Simulation summary

* C at the asymmetric 35.4° grain boundary (1 -4 1)/(-11 -4 5) (Σ27) in fcc Cu, energetically lowest configuration sampled, 2.46 solute atoms per square nanometre: RPBE (remark: not checked against measurements; the solute changed the boundary's structure) segregation energy from its most stable site in bulk Cu, mean per solute atom (negative if bound) -1.09 eV